Calculated properties

## ordered Al0.5Ga1.5Se2Te0.5S0.5 in Pm
HSE06 results
mixing enthalpy with respect to Pmm2 Ga4Se4TeS and Pmm2 Al4Se4TeS: 0.926 meV atom⁻¹